crystal; space group; functional; remark; elastic modulus C11 [GPa]; elastic modulus C12 [GPa]; elastic modulus C13 [GPa]; elastic modulus C33 [GPa]; elastic modulus C44 [GPa]; elastic modulus C66 [GPa]
inverse spinel MgFe₂O₄; Imma; PBE+U; in the model cell's axes, which needn't be the real crystal's; 272; 92.7; 121; 240; 88.9; 56.9
inverse spinel NiFe2O4; Imma; DFT (r2SCAN); in the model cell's axes, which needn't be the real crystal's; 314; 132; 150; 273; 79.3; 60.5
FeGe(OH)₆; P1; DFT (r2SCAN); in the model cell's axes, which needn't be the real crystal's; 162; 39.2; 43.5; 178; 39.0; 41.5